Calculated properties

Cu (Fm-3m), cleavage through a sheet of Fe on Cu sites in the (111) plane, 4.52 Fe per nm² or 1 per 4 primitive cells of the plane, neutral cell, cut between atomic planes 2.06 Å apart, with Fe on the relaxed surface after cleaving by DFT (r2SCAN) -> workfunction (of the face with Fe) 4.85 eV
amorphous In-Ga-Zn-O (In:Ga:Zn = 10:1:1), O atom (bonded to 3 In; 3.83 Å from the defect) at an O vacancy holding two H (charge 0; as two H on metals; the missing O was bonded to 3 In; nearest metals In at 1.7 Å, In at 2.3 Å, In at 2.3 Å, In at 3.1 Å and In at 3.6 Å) by DFT (r2SCAN) (remark: such values missed their lab check; a learned potential made the glass) -> ¹⁷O quadrupole coupling constant (C_Q) 4.45 MHz, quadrupolar asymmetry parameter η<sub>Q</sub> 0.22